DFT results

When the (1 1 0) B2 GdZn surface (t_film = 5.1 Å) is calculated with PBE, the surface energy per unit area is 0.97 J/m^2.
We ran HSE06 on a (001)-oriented slab of FRb (t ≈ 11 Å, outermost Rb atoms replaced with K) and found that its calculated lowest direct bandgap is 6.814 eV.
When HfMoN2 (P-6m2) is calculated with PBEsol, the K0 is 314 GPa.
When a (110)-oriented slab of AsIn (~9 Å thick) is calculated with PBE, the ionization potential is 4.78 eV.